Calculated properties

low-density amorphous structure of InGaZnO4 at 5.53 grams per cubic centimetre, O atom (bonded to 1 Ga and 3 Zn; 3.80 Å from the defect) at an O vacancy (charge 0; the missing O was bonded to 1 In, 1 Ga and 1 Zn; nearest metals Zn at 2.2 Å, In at 2.2 Å, Ga at 2.6 Å, Zn at 3.2 Å and Zn at 3.3 Å) | LAK on r2SCAN geometries (remark: such values missed their lab check; a learned potential made the glass; it may ionize in a larger cell) | quadrupole coupling C_Q of ¹⁷O: 1.41 MHz